Computed values

Li₅In₄ (P3̄m1), r2SCAN structure by r2SCAN + SOC + Boltzmann transport with a constant mean free path (remark: not checked against measurements) -> transverse orbital magnetoresistance Δρ/ρ (averaged over three axes, with field times mean free path at 100 T nm) 1.4 %, transverse orbital magnetoresistance Δρ/ρ (averaged over three axes, with field times mean free path at 1000 T nm) 33 %, longitudinal orbital magnetoresistance Δρ/ρ (averaged over three axes, with field times mean free path at 100 T nm) 0.72 %, longitudinal orbital magnetoresistance Δρ/ρ (averaged over three axes, with field times mean free path at 1000 T nm) 26 %
LaAuCd (P6̄2m), r2SCAN structure by r2SCAN + SOC + Boltzmann transport with a constant mean free path (remark: not checked against measurements) -> transverse orbital magnetoresistance Δρ/ρ (averaged over three axes, with field times mean free path at 100 T nm) 1.8 %, transverse orbital magnetoresistance Δρ/ρ (averaged over three axes, with field times mean free path at 1000 T nm) 52 %, longitudinal orbital magnetoresistance Δρ/ρ (averaged over three axes, with field times mean free path at 100 T nm) 0.82 %, longitudinal orbital magnetoresistance Δρ/ρ (averaged over three axes, with field times mean free path at 1000 T nm) 15 %
L12 Cu₃Au (Pm3̄m), r2SCAN structure by PBEsol + Boltzmann transport with a constant mean free path (remark: not checked against measurements) -> transverse orbital magnetoresistance Δρ/ρ (averaged over three axes, with field times mean free path at 100 T nm) 2.4 %, transverse orbital magnetoresistance Δρ/ρ (averaged over three axes, with field times mean free path at 1000 T nm) 44 %, longitudinal orbital magnetoresistance Δρ/ρ (averaged over three axes, with field times mean free path at 100 T nm) 0.47 %, longitudinal orbital magnetoresistance Δρ/ρ (averaged over three axes, with field times mean free path at 1000 T nm) 8.8 %
La₂Rh₂Cd (P4/mbm), r2SCAN structure by HSE06 + Boltzmann transport with a constant mean free path (remark: not checked against measurements) -> transverse orbital magnetoresistance Δρ/ρ (averaged over three axes, with field times mean free path at 100 T nm) 2.3 %, transverse orbital magnetoresistance Δρ/ρ (averaged over three axes, with field times mean free path at 1000 T nm) 45 %, longitudinal orbital magnetoresistance Δρ/ρ (averaged over three axes, with field times mean free path at 100 T nm) 0.97 %, longitudinal orbital magnetoresistance Δρ/ρ (averaged over three axes, with field times mean free path at 1000 T nm) 20 %
Chevrel phase CaMo₆S₈, r2SCAN structure by PBEsol + Boltzmann transport with a constant mean free path (remark: not checked against measurements) -> transverse orbital magnetoresistance Δρ/ρ (averaged over three axes, with field times mean free path at 100 T nm) 1.4 %, transverse orbital magnetoresistance Δρ/ρ (averaged over three axes, with field times mean free path at 1000 T nm) 44 %, longitudinal orbital magnetoresistance Δρ/ρ (averaged over three axes, with field times mean free path at 100 T nm) 0.81 %, longitudinal orbital magnetoresistance Δρ/ρ (averaged over three axes, with field times mean free path at 1000 T nm) 24 %
rock-salt yttrium monotelluride, r2SCAN structure by r2SCAN + SOC + Boltzmann transport with a constant mean free path (remark: not checked against measurements; without dispersion, so weakly bound layers or chains may lie too far apart; the lattice has imaginary phonons at 295 K in one or more functionals) -> transverse orbital magnetoresistance Δρ/ρ (averaged over three axes, with field times mean free path at 100 T nm) 0.75 %, transverse orbital magnetoresistance Δρ/ρ (averaged over three axes, with field times mean free path at 1000 T nm) 14 %, longitudinal orbital magnetoresistance Δρ/ρ (averaged over three axes, with field times mean free path at 100 T nm) 0.35 %, longitudinal orbital magnetoresistance Δρ/ρ (averaged over three axes, with field times mean free path at 1000 T nm) 2.9 %
cubic dititanium carbide, r2SCAN structure by r2SCAN + Boltzmann transport with a constant mean free path (remark: not checked against measurements) -> transverse orbital magnetoresistance Δρ/ρ (averaged over three axes, with field times mean free path at 100 T nm) 1.4 %, transverse orbital magnetoresistance Δρ/ρ (averaged over three axes, with field times mean free path at 1000 T nm) 38 %, longitudinal orbital magnetoresistance Δρ/ρ (averaged over three axes, with field times mean free path at 100 T nm) 0.43 %, longitudinal orbital magnetoresistance Δρ/ρ (averaged over three axes, with field times mean free path at 1000 T nm) 7.5 %
Na2HgPb (Cmcm), r2SCAN structure, axes c < b < a by LAK + Boltzmann transport with a constant mean free path (remark: not checked against measurements) -> transverse orbital magnetoresistance Δρ/ρ (averaged over three axes, with field times mean free path at 100 T nm) 6.3 %, transverse orbital magnetoresistance Δρ/ρ (averaged over three axes, with field times mean free path at 1000 T nm) 180 %, longitudinal orbital magnetoresistance Δρ/ρ (averaged over three axes, with field times mean free path at 100 T nm) 2.5 %, longitudinal orbital magnetoresistance Δρ/ρ (averaged over three axes, with field times mean free path at 1000 T nm) 34 %
Y₂B₃C₂ (Cmmm), r2SCAN structure, axes a < c < b by HSE06 + Boltzmann transport with a constant mean free path (remark: not checked against measurements) -> transverse orbital magnetoresistance Δρ/ρ (averaged over three axes, with field times mean free path at 100 T nm) 0.96 %, transverse orbital magnetoresistance Δρ/ρ (averaged over three axes, with field times mean free path at 1000 T nm) 33 %, longitudinal orbital magnetoresistance Δρ/ρ (averaged over three axes, with field times mean free path at 100 T nm) 0.46 %, longitudinal orbital magnetoresistance Δρ/ρ (averaged over three axes, with field times mean free path at 1000 T nm) 9.7 %
ZrIrSi (Pnma), r2SCAN structure, axes b < a < c by HSE06 + Boltzmann transport with a constant mean free path (remark: not checked against measurements) -> transverse orbital magnetoresistance Δρ/ρ (averaged over three axes, with field times mean free path at 100 T nm) 1.1 %, transverse orbital magnetoresistance Δρ/ρ (averaged over three axes, with field times mean free path at 1000 T nm) 32 %, longitudinal orbital magnetoresistance Δρ/ρ (averaged over three axes, with field times mean free path at 100 T nm) 0.75 %, longitudinal orbital magnetoresistance Δρ/ρ (averaged over three axes, with field times mean free path at 1000 T nm) 18 %
LuIr₃B₂ (P6/mmm), r2SCAN structure by r2SCAN + SOC + Boltzmann transport with a constant mean free path (remark: not checked against measurements) -> transverse orbital magnetoresistance Δρ/ρ (averaged over three axes, with field times mean free path at 100 T nm) 1.9 %, transverse orbital magnetoresistance Δρ/ρ (averaged over three axes, with field times mean free path at 1000 T nm) 48 %, longitudinal orbital magnetoresistance Δρ/ρ (averaged over three axes, with field times mean free path at 100 T nm) 0.77 %, longitudinal orbital magnetoresistance Δρ/ρ (averaged over three axes, with field times mean free path at 1000 T nm) 13 %
LuCoGe₂ (Cmcm), r2SCAN structure, axes a < c < b by LAK + Boltzmann transport with a constant mean free path (remark: not checked against measurements) -> transverse orbital magnetoresistance Δρ/ρ (averaged over three axes, with field times mean free path at 100 T nm) 1.5 %, transverse orbital magnetoresistance Δρ/ρ (averaged over three axes, with field times mean free path at 1000 T nm) 38 %, longitudinal orbital magnetoresistance Δρ/ρ (averaged over three axes, with field times mean free path at 100 T nm) 0.75 %, longitudinal orbital magnetoresistance Δρ/ρ (averaged over three axes, with field times mean free path at 1000 T nm) 17 %
La4C5Cl2 (C2/m), r2SCAN structure, axes b < c < a by HSE06 + Boltzmann transport with a constant mean free path (remark: not checked against measurements) -> transverse orbital magnetoresistance Δρ/ρ (averaged over three axes, with field times mean free path at 100 T nm) 5.8 %, transverse orbital magnetoresistance Δρ/ρ (averaged over three axes, with field times mean free path at 1000 T nm) 98 %, longitudinal orbital magnetoresistance Δρ/ρ (averaged over three axes, with field times mean free path at 100 T nm) 2.9 %, longitudinal orbital magnetoresistance Δρ/ρ (averaged over three axes, with field times mean free path at 1000 T nm) 38 %
BaAlGeF (P4/nmm), r2SCAN structure by r2SCAN + Boltzmann transport with a constant mean free path (remark: not checked against measurements) -> transverse orbital magnetoresistance Δρ/ρ (averaged over three axes, with field times mean free path at 100 T nm) 7.2 %, transverse orbital magnetoresistance Δρ/ρ (averaged over three axes, with field times mean free path at 1000 T nm) 210 %, longitudinal orbital magnetoresistance Δρ/ρ (averaged over three axes, with field times mean free path at 100 T nm) 4.9 %, longitudinal orbital magnetoresistance Δρ/ρ (averaged over three axes, with field times mean free path at 1000 T nm) 35 %
ZrPtGe (Pnma), r2SCAN structure, axes b < a < c by r2SCAN + SOC + Boltzmann transport with a constant mean free path (remark: not checked against measurements; its Fermi surface is small, so slight doping could change this greatly) -> transverse orbital magnetoresistance Δρ/ρ (averaged over three axes, with field times mean free path at 100 T nm) 5.5 %, transverse orbital magnetoresistance Δρ/ρ (averaged over three axes, with field times mean free path at 1000 T nm) 200 %, longitudinal orbital magnetoresistance Δρ/ρ (averaged over three axes, with field times mean free path at 100 T nm) 0.77 %, longitudinal orbital magnetoresistance Δρ/ρ (averaged over three axes, with field times mean free path at 1000 T nm) 9.6 %
ZrNiH3 (Cmcm), r2SCAN structure, axes a < c < b by r2SCAN + SOC + Boltzmann transport with a constant mean free path (remark: not checked against measurements) -> transverse orbital magnetoresistance Δρ/ρ (averaged over three axes, with field times mean free path at 100 T nm) 0.81 %, transverse orbital magnetoresistance Δρ/ρ (averaged over three axes, with field times mean free path at 1000 T nm) 23 %, longitudinal orbital magnetoresistance Δρ/ρ (averaged over three axes, with field times mean free path at 100 T nm) 0.15 %, longitudinal orbital magnetoresistance Δρ/ρ (averaged over three axes, with field times mean free path at 1000 T nm) 5.5 %
MgIr₂ (P6₃/mmc), r2SCAN structure by r2SCAN + SOC + Boltzmann transport with a constant mean free path (remark: not checked against measurements) -> transverse orbital magnetoresistance Δρ/ρ (averaged over three axes, with field times mean free path at 100 T nm) 0.72 %, transverse orbital magnetoresistance Δρ/ρ (averaged over three axes, with field times mean free path at 1000 T nm) 28 %, longitudinal orbital magnetoresistance Δρ/ρ (averaged over three axes, with field times mean free path at 100 T nm) 0.22 %, longitudinal orbital magnetoresistance Δρ/ρ (averaged over three axes, with field times mean free path at 1000 T nm) 8.5 %
thiospinel CuIr2S4 (Fd-3m), r2SCAN structure by HSE06 + Boltzmann transport with a constant mean free path (remark: not checked against measurements) -> transverse orbital magnetoresistance Δρ/ρ (averaged over three axes, with field times mean free path at 100 T nm) 1.3 %, transverse orbital magnetoresistance Δρ/ρ (averaged over three axes, with field times mean free path at 1000 T nm) 44 %, longitudinal orbital magnetoresistance Δρ/ρ (averaged over three axes, with field times mean free path at 100 T nm) 0.91 %, longitudinal orbital magnetoresistance Δρ/ρ (averaged over three axes, with field times mean free path at 1000 T nm) 22 %
L21 Cu₂ZrAl, r2SCAN structure by r2SCAN + SOC + Boltzmann transport with a constant mean free path (remark: not checked against measurements) -> transverse orbital magnetoresistance Δρ/ρ (averaged over three axes, with field times mean free path at 100 T nm) 0.19 %, transverse orbital magnetoresistance Δρ/ρ (averaged over three axes, with field times mean free path at 1000 T nm) 11 %, longitudinal orbital magnetoresistance Δρ/ρ (averaged over three axes, with field times mean free path at 100 T nm) 0.27 %, longitudinal orbital magnetoresistance Δρ/ρ (averaged over three axes, with field times mean free path at 1000 T nm) 14 %
δ′-Al₃Li (Pm3̄m), r2SCAN structure by PBEsol + Boltzmann transport with a constant mean free path (remark: not checked against measurements) -> transverse orbital magnetoresistance Δρ/ρ (averaged over three axes, with field times mean free path at 100 T nm) 0.68 %, transverse orbital magnetoresistance Δρ/ρ (averaged over three axes, with field times mean free path at 1000 T nm) 26 %, longitudinal orbital magnetoresistance Δρ/ρ (averaged over three axes, with field times mean free path at 100 T nm) 0.22 %, longitudinal orbital magnetoresistance Δρ/ρ (averaged over three axes, with field times mean free path at 1000 T nm) 7.0 %
RhGa₃ (P4₂/mnm), r2SCAN structure by HSE06 + Boltzmann transport with a constant mean free path (remark: not checked against measurements) -> transverse orbital magnetoresistance Δρ/ρ (averaged over three axes, with field times mean free path at 100 T nm) 2.4 %, transverse orbital magnetoresistance Δρ/ρ (averaged over three axes, with field times mean free path at 1000 T nm) 94 %, longitudinal orbital magnetoresistance Δρ/ρ (averaged over three axes, with field times mean free path at 100 T nm) 0.97 %, longitudinal orbital magnetoresistance Δρ/ρ (averaged over three axes, with field times mean free path at 1000 T nm) 22 %
Pt₃Al (I4/mcm), r2SCAN structure by HSE06 + Boltzmann transport with a constant mean free path (remark: not checked against measurements; the lattice has imaginary phonons at 295 K in one or more functionals) -> transverse orbital magnetoresistance Δρ/ρ (averaged over three axes, with field times mean free path at 100 T nm) 1.7 %, transverse orbital magnetoresistance Δρ/ρ (averaged over three axes, with field times mean free path at 1000 T nm) 33 %, longitudinal orbital magnetoresistance Δρ/ρ (averaged over three axes, with field times mean free path at 100 T nm) 0.98 %, longitudinal orbital magnetoresistance Δρ/ρ (averaged over three axes, with field times mean free path at 1000 T nm) 19 %